According to r2SCAN+rVV10, a (001)-oriented surface of monoclinic KZrS2F [P21/m, monoclinic] has an ionization potential of 6.07 eV.

According to r2SCAN+rVV10, a (102)-oriented surface of tetragonal NdZnAsO [P4/nmm, tetragonal] (remark: 4f levels left out) has an ionization potential of 3.92 eV.

At the r2SCAN level, a (10-1)-oriented surface of α-SrSiO3 shows an ionization potential of 6.49 eV.

At the r2SCAN level, a (010)-oriented surface of orthorhombic Bi2O2S [Pnnm, orthorhombic] shows an ionization potential of 5.68 eV.